Simulation summary

When AuSn4 (η, PtSn4 type, Aea2) is measured, the formation enthalpy is -39.5 kJ/mol, or -0.0819 eV/atom. Calculations on eta-AuSn4 in Ccce with GGA-PBEsol yield an E_form of -0.13 eV/atom.